According to r²SCAN+rVV10, the reaction Si-C + HCl → Si-Cl + H-C of one molecule with one Si-C bond in amorphous silicon oxycarbide with 9% C and no H (modelled as Si42C10O64) (at one 1.89 Å bond picked as typical, with the attacked Si bonded to 2 O and 2 C, and the leaving C to 4 Si at angles of 82°, 112° and 120° to the bond) (remark: this method missed its lab check on reaction energies; the glass is a bond-switching model) has a free energy change of the reaction at 25 °C with every gaseous species at 1 bar of 1.63 eV, a free energy change of the reaction at 400 °C with every gaseous species at 1 bar of 2.25 eV and a free energy change of the reaction at 900 °C with every gaseous species at 1 bar of 3.05 eV.